At the r2SCAN level, Cl solute in Pt at 450 K shows a strongest segregation energy of -1.462 eV and a misfit volume ΔV of 4.835 Å3. According to r2SCAN with HSE06 band edges, Er3Si5 on Si(001), with segregated Ga (remark: this method failed its lab check; 4f levels left out) has an electron Schottky barrier of 0.19 eV and a hole Schottky barrier of 0.93 eV. At the r2SCAN with HSE06 band edges level, NiAs on O-terminated diamond(001) (remark: this method failed its lab check) shows an electron Schottky barrier of 2.85 eV and a hole Schottky barrier of 2.45 eV. At the r2SCAN+rVV10 with HSE06 band edges level, the BaMg2P2 (10-11) [P-3m1]/AlInAs2 (100) [P-4m2] [zincblende (110)] heterojunction shows a valence-band edge of the film above that of the substrate of -0.35 eV and a conduction-band edge of the film above that of the substrate of 0.01 eV.